DFT results

## otherwise clean Si(001)-2×1, strained by +1.5% in its plane, reaction SiH2* → SiH* + H* (decomposition of an adsorbed fragment; the group's H moves to a surface Si atom that is bonded to its site) bridging neighbouring atoms of two dimers in one row (Si and Si), 2.44 nm² cell
transition-state theory on HSE06-D3(BJ)//r2SCAN+rVV10 results
remark: r2SCAN+rVV10 missed its lab check on barriers; a bare dimer is flat rather than buckled in some state; a state with two lone dangling bonds may have a lower, spin-polarized form; on this stretched face a flat dimer may be lower
log₁₀ of the first-order rate constant for barrier crossing at 400 °C, in s⁻¹: 5.6
log₁₀ of the first-order rate constant for barrier crossing at 600 °C, in s⁻¹: 7.4
log₁₀ of the first-order rate constant for barrier crossing at 800 °C, in s⁻¹: 8.5
log₁₀ of the first-order rate constant for barrier crossing at 1000 °C, in s⁻¹: 9.2

## hydroxylated α-cristobalite SiO$_{2}$(101) with 4.9 single silanols per nm², reaction Ge-O-H* + Hf(NMe2)4 → Ge-O-Hf(NMe2)3* + HNMe2 (next cycle's ligand exchange; following O-H* + GeCl4 → O-GeCl3* + HCl and then O-GeCl3* + H2O → O-GeCl2(OH)* + HCl and then O-GeCl2(OH)* + H2O → O-GeCl(OH)2* + HCl and then O-GeCl(OH)2* + H2O → O-Ge(OH)3* + HCl; the grafted Ge is bonded to one O of the surface), periodic surface cell, 1.63 nm²
transition-state theory on rev-vdW-DF2//r2SCAN+rVV10 results
remark: r2SCAN+rVV10 missed its lab check on barriers; a barrierless path may exist; a lower path may exist
log10 of the rate constant in s⁻¹ from the adsorbed state at 100 °C: 11.3
log10 of the rate constant in s⁻¹ from the adsorbed state at 200 °C: 11.7
log10 of the rate constant in s⁻¹ from the adsorbed state at 300 °C: 12.0
log10 of the rate constant in s⁻¹ from the adsorbed state at 400 °C: 12.2